Within r2SCAN+rVV10, CaZrGeO5 in P-1 is found to have an incompressibility of 116 GPa.
Within r2SCAN+rVV10, against HSE06's band edges, P on S's site in realgar (As4S4) in P21/c is found to have an ionisation energy of the defect's deepest level with respect to the closer band edge of 1.25 eV, an EC − ED of 1.79 eV and a dopant acceptor ionization energy EA − EV of 1.29 eV.
Pr3AlN in Pm-3m was studied in r2SCAN, where its G equals 55 GPa and its modulus of elasticity in tension equals 133 GPa.
Within HSE06, Bi3 In5 O12 in Ia-3d, no. 230 is found to have a net spin moment of 0.00 Bohr magnetons per atom.
Within r2SCAN+rVV10, α-tetraphosphorus pentasulfide is found to have an incompressibility of 12 GPa.
Within r2SCAN+U+rVV10, the (100) surface plane of cryolite-type Na3CuF6 is found to have an E_surf of 0.66 J m-2.
Al5 Co4 Si1 in P3m1, no. 156 was studied in r2SCAN, where its incompressibility equals 153 GPa.
Hf1 N4 Zr2 in Pnma, no. 62 was studied in r2SCAN, without spin-orbit coupling, over all directions, where its CBM effective mass equals 1.45 mₑ.
Pt2 W1 in Immm, no. 71 was studied in PBEsol, where its average volume per atom equals 15.0 A^3/atom.
The (10-11) surface plane of Mo1 V7 in R-3m, no. 166 was studied in r2SCAN, where its E_surf equals 2.53 J m-2.
Within r2SCAN, Ba1 Cu9 Si4 in I4/mcm, no. 140 is found to have a G of 77 GPa and a modulus of elasticity in tension of 192 GPa.
Within r2SCAN, NdNiP2 in Pnma is found to have a density of 6.17 g/cm3, a formation energy ΔEcp relative to the most competing phases of 73 meV/atom and a D(EF) of 0.69 per eV per atom.